The etch step *ReBr2 + *Br → ReBr3(g) (the Re is an adatom, and takes Br from the terrace) on Re(0001) with 3.8 Br/nm² on the terrace (1.05 nm² supercell) was studied in r2SCAN+rVV10 (remark: other bonds change too), where its Re-Br distance at the transition state (a bond that the reaction forms) equals 3.00 Å, its Re-Br distance at the transition state (a bond that the reaction breaks, shorter of two) equals 3.12 Å, its Re-Br distance at the transition state (a bond that the reaction breaks, longer of two) equals 4.08 Å and its lower bound on the transition state's imaginary frequency equals 60 cm-1.
the gas-phase reaction RuCp2 + Si(CH3)(OSiH3)3 → Ru(CH3)Cp + Si(OSiH3)3(cyclo[CHCHCHCHCH]) (second reactant: a molecular model of a methyl; surface modeled: a low-k organosilicate) was studied in ωB97M-V//ωB97X-D3(BJ) (remark: not checked against measurements), where its reaction enthalpy at 298 K equals 363.0 kJ/mol, its Gibbs energy of reaction at 100 °C and 1 bar equals 345.1 kJ/mol, its Gibbs energy of reaction at 200 °C and 1 bar equals 340.5 kJ/mol, its Gibbs energy of reaction at 300 °C and 1 bar equals 335.9 kJ/mol and its Gibbs energy of reaction at 400 °C and 1 bar equals 331.3 kJ/mol.